Computed values

## chalcopyrite AgInS₂ in I-42d, (110) slab, outermost layer AgInS₂, subsurface AgInS₂, from the bulk band edges
DFT-r2SCAN results
E_vac − E_VBM: 5.91 eV

## Mn₂S₆Ti in P-3m1, (0001) slab, outermost layer S, subsurface Ti, from the bulk band edges
DFT-HSE06 results
E_vac − E_VBM: 6.04 eV

## S₃Sb₂ in C2/m, (001) slab, outermost layer S, subsurface S and Sb, from the bulk band edges
r2SCAN+rVV10 results
E_vac − E_VBM: 6.12 eV

## Ca₂N₂Ni in I4/mmm, (101) slab, outermost layer Ca, subsurface N, from the bulk band edges
DFT-r2SCAN results
E_vac − E_VBM: 2.39 eV

## chalcostibite CuS₂Sb, (102) slab, outermost layer S, subsurface 2 Cu, from the bulk band edges
r2SCAN+rVV10 results
E_vac − E_VBM: 5.01 eV
lab value: CuS2Sb (Pnma): ionisation energy 4.98 eV (surface cleaned in vacuo, no thermal treatment, Sb- and S-rich surface, XPS)

## Nd3TaO7 in C2221, (001) surface, ending in Nd2O3 over O, from the bulk band edges
DFT-HSE06 results
remark: 4f levels left out
E_vac − E_VBM: 5.09 eV

## Cu₂Nb₈O₂₁ in C2/m, (110) slab, outermost layer O, subsurface O and Nb₂O, from the bulk band edges
DFT-HSE06 results
E_vac − E_VBM: 6.05 eV

## Ag₂GeS₂Se in Cmc2₁, (110) slab, outermost layer GeSeS, subsurface Ag, from the bulk band edges
DFT-HSE06 results
E_vac − E_VBM: 6.21 eV

## Ba₄C₄F₂MgN₈ in P2₁/c, (001) slab, outermost layer N (out of BaN₂), subsurface C, BaN and MgF₂, from the bulk band edges
DFT-r2SCAN results
E_vac − E_VBM: 5.02 eV

## Ba₄P₄Ti in P-43n, (100) slab, outermost layer 4 Ba (out of Ba₄P₂), subsurface 2 Ba, 2 P, 4 P and 3 Ti, from the bulk band edges
r2SCAN+rVV10 results
E_vac − E_VBM: 2.56 eV

## Au₂BaSe₂ in I4₁/amd, (001) slab, outermost layer Se, subsurface a half-occupied layer of Ba and 2 Au, from the bulk band edges
r2SCAN+rVV10 results
E_vac − E_VBM: 4.73 eV

## F₁₂NiSb₂ in P-1, (011) slab, outermost layer F, subsurface F and F, from the bulk band edges
DFT-HSE06 results
E_vac − E_VBM: 11.53 eV